Computed values

GGA-PBEsol predicts that ZnCo3Ge2 in P6/mmm has a C13 of 102.0 GPa, a C33 of 322.7 GPa, a C44 of 87.40 GPa, a largest atomic spin magnetic moment of 0.361 Bohr magnetons, a polycrystalline Poisson's ratio ν (Hill average) of 0.292 and an aggregate compressional wave velocity V_P of 5.879 km/s. HSE predicts that MgSnN2 in I41/amd has a C13 of 115.4 GPa, a C33 of 269.1 GPa, a C44 of 175.5 GPa, a polycrystalline Poisson's ratio ν (Hill average) of 0.194, an aggregate compressional wave velocity V_P of 7.463 km/s and an aggregate shear-wave velocity V_S of 4.598 km/s. vdW-DF2 gives rhombohedral ThOHCl in R-3m a C13 of 13.44 GPa, a C33 of 41.30 GPa, a C44 of 9.97 GPa and a polycrystalline Poisson's ratio ν (Hill average) of 0.255. rVV10 gives rhombohedral CaMgAsCl in R-3m a C13 of 27.18 GPa, a C33 of 31.97 GPa, a C44 of 28.29 GPa and a polycrystalline Poisson's ratio ν (Hill average) of 0.256.